Within LAK on r2SCAN geometries, an H atom (neighbours Ga at 1.68 Å (which has 4 O), In at 1.95 Å (4 O); nearest O at 2.31 and 2.46 Å) at an O vacancy holding one H (charge -1; as H on metal; the missing O was bonded to 2 In and 1 Ga; nearest metals In at 1.4 Å, In at 2.1 Å, Ga at 2.7 Å, Ga at 3.2 Å and Zn at 3.2 Å) in underdense amorphous InGaZnO₄ of density 5.53 g/cm³ (remark: such values missed their lab check, which had only other elements; a learned potential made the glass; it may ionize in a larger cell; metals trap two of the electrons, and in HSE06 such forms are almost never as stable as charge +1) is found to have a ²H quadrupole coupling constant C_Q of 0.072 MHz and an electric field gradient asymmetry parameter of 0.21.
Within LAK on r2SCAN geometries, an H atom (neighbours Ga at 1.64 Å (which has 3 O), Zn at 1.79 Å (3 O); nearest O at 2.73 and 2.77 Å) at an O vacancy holding one H (charge +1; as H on metal; the missing O was bonded to 1 Ga and 2 Zn; nearest metals Ga at 1.9 Å, Zn at 2.0 Å, Zn at 2.6 Å, Zn at 2.8 Å and Zn at 2.9 Å) in non-crystalline Ga-Zn oxide of metal composition Ga:Zn = 1:5 (remark: such values missed their lab check, which had only other elements; a learned potential made the glass; includes a lasting rearrangement of the glass) is found to have a ²H quadrupole coupling constant C_Q of 0.076 MHz and an electric field gradient asymmetry parameter of 0.20.
Within HSE06 on r2SCAN geometries, an H atom (of a hydroxyl; nearest O at 0.996 and 1.73 Å; its O has Zn at 2.05 Å (which has 4 O), In at 2.21 Å (6 O), Zn at 2.30 Å (5 O)) at interstitial H (charge +1; as a hydroxyl; nearest metals Zn at 2.4 Å, In at 2.7 Å, In at 2.7 Å, Zn at 2.8 Å and In at 2.9 Å) in non-crystalline In-Zn oxide of metal composition In:Zn = 2:1 (remark: such values missed their lab check, which had only other elements; a learned potential made the glass; includes a lasting rearrangement of the glass) is found to have a ²H quadrupole coupling constant C_Q of 0.205 MHz and an electric field gradient asymmetry parameter of 0.02.
An H atom (neighbours Ga at 1.62 Å (which has 4 O), Ga at 1.83 Å (4 O); nearest O at 2.58 and 2.58 Å) at an O vacancy holding two H (charge 0; as two H on metals; the missing O was bonded to 3 Ga; nearest metals Ga at 1.8 Å, Ga at 1.8 Å, Ga at 2.5 Å, Ga at 3.1 Å and Ga at 3.5 Å) in amorphous Ga2O3 was studied in HSE06 on r2SCAN geometries (remark: such values missed their lab check, which had only other elements; a learned potential made the glass), where its ²H quadrupole coupling constant C_Q equals 0.090 MHz and its electric field gradient asymmetry parameter equals 0.13.
Within HSE06 on r2SCAN geometries, an H atom (neighbours In at 1.78 Å (which has 4 O), In at 2.10 Å (5 O); nearest O at 2.51 and 2.77 Å) at an O vacancy holding two H (charge 0; as two H on metals; the missing O was bonded to 3 In and 1 Zn; nearest metals In at 2.1 Å, In at 2.2 Å, Zn at 2.3 Å, In at 3.1 Å and In at 3.2 Å) in non-crystalline In–Ga–Zn oxide with [In]:[Ga]:[Zn] = 10:1:1 (remark: such values missed their lab check, which had only other elements; a learned potential made the glass) is found to have a ²H quadrupole coupling constant C_Q of 0.062 MHz and an electric field gradient asymmetry parameter of 0.07.
An H atom (neighbours Ga at 1.66 Å (which has 4 O), Zn at 1.92 Å (3 O), In at 2.40 Å (5 O); nearest O at 2.58 and 2.60 Å) at an O vacancy holding two H (charge 0; as two H on metals; the missing O was bonded to 1 In, 2 Ga and 1 Zn; nearest metals Zn at 1.9 Å, Ga at 2.0 Å, In at 2.2 Å, Ga at 3.0 Å and Ga at 3.2 Å) in amorphous In-Ga-Zn oxide (In:Ga:Zn = 1:2:1) was studied in r²SCAN (remark: such values missed their lab check, which had only other elements; a learned potential made the glass; includes a lasting rearrangement of the glass), where its ²H quadrupole coupling constant C_Q equals 0.056 MHz and its electric field gradient asymmetry parameter equals 0.41.
An H atom (neighbours In at 1.83 Å (which has 4 O), In at 2.23 Å (5 O); nearest O at 2.67 and 2.70 Å) at interstitial H (charge -1; as H on metal; nearest metals In at 1.8 Å, In at 2.2 Å, In at 2.8 Å, In at 3.4 Å and In at 3.5 Å) in a-In₂O₃ was studied in LAK on r2SCAN geometries (remark: such values missed their lab check, which had only other elements; a learned potential made the glass; usually not the lowest form at this charge), where its ²H quadrupole coupling constant C_Q equals 0.038 MHz and its electric field gradient asymmetry parameter equals 0.41.
Within LAK on r2SCAN geometries, an H atom (of a hydroxyl; nearest O at 0.974 and 2.01 Å; its O has Zn at 2.04 Å (which has 5 O), Zn at 2.05 Å (4 O), Ga at 2.11 Å (5 O)) at interstitial H (charge -1; as a hydroxyl; nearest metals Zn at 2.5 Å, Zn at 2.6 Å, Zn at 2.7 Å, Ga at 2.8 Å and Ga at 2.8 Å) in non-crystalline In–Ga–Zn oxide with [In]:[Ga]:[Zn] = 1:3:6 (remark: such values missed their lab check, which had only other elements; a learned potential made the glass; metals trap two of the electrons, and in HSE06 such forms are almost never as stable as charge +1) is found to have a ²H quadrupole coupling constant C_Q of 0.271 MHz and an electric field gradient asymmetry parameter of 0.02.
Within r²SCAN, an H atom (neighbours Ga at 1.56 Å (which has 3 O); nearest O at 2.83 and 2.87 Å) at an O vacancy holding one H (charge +1; as H on metal; the missing O was bonded to 3 Ga; nearest metals Ga at 1.8 Å, Ga at 2.3 Å, Ga at 2.8 Å, Ga at 3.0 Å and Ga at 3.1 Å) in non-crystalline In–Ga–Zn oxide with [In]:[Ga]:[Zn] = 1:4:1 (remark: such values missed their lab check, which had only other elements; a learned potential made the glass) is found to have a ²H quadrupole coupling constant C_Q of 0.074 MHz and an electric field gradient asymmetry parameter of 0.06.
Within HSE06 on r2SCAN geometries, an H atom (neighbours Zn at 1.61 Å (which has 3 O), Zn at 1.66 Å (3 O); nearest O at 2.66 and 2.69 Å) at an O vacancy holding one H (charge +1; as H on metal; the missing O was bonded to 1 In and 3 Zn; nearest metals Zn at 1.7 Å, In at 2.1 Å, Zn at 2.2 Å, Zn at 2.5 Å and Zn at 3.1 Å) in non-crystalline In-Zn oxide of metal composition In:Zn = 1:3 (remark: such values missed their lab check, which had only other elements; a learned potential made the glass) is found to have a ²H quadrupole coupling constant C_Q of 0.093 MHz and an electric field gradient asymmetry parameter of 0.10.
Within r²SCAN, an H atom (neighbours Ga at 1.66 Å (which has 4 O), In at 2.07 Å (5 O); nearest O at 2.39 and 2.69 Å; H at 2.10 Å) at an O vacancy holding two H (charge 0; as two H on metals; the missing O was bonded to 2 In and 2 Ga; nearest metals Ga at 2.1 Å, In at 2.1 Å, Ga at 2.2 Å, In at 2.5 Å and Ga at 3.3 Å) in amorphous In-Ga oxide (In:Ga = 3:1) (remark: such values missed their lab check, which had only other elements; a learned potential made the glass) is found to have a ²H quadrupole coupling constant C_Q of 0.049 MHz and an electric field gradient asymmetry parameter of 0.49.
Within LAK on r2SCAN geometries, an H atom (neighbours In at 1.85 Å (which has 5 O), Zn at 1.90 Å (4 O); nearest O at 2.62 and 2.69 Å) at an O vacancy holding one H (charge -1; as H on metal; the missing O was bonded to 3 In and 1 Zn; nearest metals In at 1.7 Å, Zn at 2.1 Å, In at 2.5 Å, In at 2.6 Å and In at 3.4 Å) in amorphous In-Ga-Zn oxide (In:Ga:Zn = 5:1:3) (remark: such values missed their lab check, which had only other elements; a learned potential made the glass; it may ionize in a larger cell; metals trap two of the electrons, and in HSE06 such forms are almost never as stable as charge +1) is found to have a ²H quadrupole coupling constant C_Q of 0.036 MHz and an electric field gradient asymmetry parameter of 0.65.
Within HSE06 on r2SCAN geometries, an H atom (neighbours Zn at 1.76 Å (which has 4 O), In at 2.07 Å (5 O), In at 2.07 Å (5 O); nearest O at 2.58 and 2.72 Å) at an O vacancy holding one H (charge -1; as H on metal; the missing O was bonded to 3 In and 1 Zn; nearest metals Zn at 1.6 Å, In at 2.1 Å, In at 2.2 Å, In at 3.6 Å and In at 3.7 Å) in non-crystalline In–Ga–Zn oxide with [In]:[Ga]:[Zn] = 4:1:1 (remark: such values missed their lab check, which had only other elements; a learned potential made the glass; it may ionize in a larger cell; metals trap two of the electrons, and in HSE06 such forms are almost never as stable as charge +1; includes a lasting rearrangement of the glass) is found to have a ²H quadrupole coupling constant C_Q of -0.029 MHz and an electric field gradient asymmetry parameter of 0.65.
Within HSE06 on r2SCAN geometries, an H atom (neighbours Zn at 1.65 Å (which has 3 O), In at 1.86 Å (4 O); nearest O at 2.59 and 2.60 Å) at interstitial H (charge -1; as H on metal; nearest metals Zn at 1.6 Å, In at 1.9 Å, Zn at 2.7 Å, Zn at 2.8 Å and Zn at 2.8 Å) in non-crystalline In-Zn oxide of metal composition In:Zn = 1:2 (remark: such values missed their lab check, which had only other elements; a learned potential made the glass; the structure isn't a minimum in HSE06; usually not the lowest form at this charge) is found to have a ²H quadrupole coupling constant C_Q of 0.055 MHz and an electric field gradient asymmetry parameter of 0.63.
Within HSE06 on r2SCAN geometries, an H atom (neighbours Zn at 1.62 Å (which has 4 O), In at 2.07 Å (5 O); nearest O at 2.56 and 2.61 Å) at interstitial H (charge -1; as H on metal; nearest metals Zn at 1.6 Å, In at 2.1 Å, Zn at 2.6 Å, Zn at 3.2 Å and Zn at 3.2 Å) in non-crystalline In-Zn oxide of metal composition In:Zn = 1:5 (remark: such values missed their lab check, which had only other elements; a learned potential made the glass; usually not the lowest form at this charge) is found to have a ²H quadrupole coupling constant C_Q of 0.050 MHz and an electric field gradient asymmetry parameter of 0.53.
Within HSE06 on r2SCAN geometries, an H atom (of a hydroxyl; nearest O at 0.986 and 1.80 Å; its O has In at 2.22 Å (which has 5 O), In at 2.30 Å (6 O), In at 2.45 Å (6 O)) at interstitial H (charge +1; as a hydroxyl; nearest metals In at 2.6 Å, Ga at 2.6 Å, In at 2.6 Å, Ga at 2.6 Å and In at 2.9 Å) in non-crystalline In–Ga–Zn oxide with [In]:[Ga]:[Zn] = 2:1:1 (remark: such values missed their lab check, which had only other elements; a learned potential made the glass; includes a lasting rearrangement of the glass) is found to have a ²H quadrupole coupling constant C_Q of 0.234 MHz and an electric field gradient asymmetry parameter of 0.10.